- LaScTa2O8 [P2]: DFT-PBEsol average distance from the La site to its 6 nearest neighbors 2.381 Å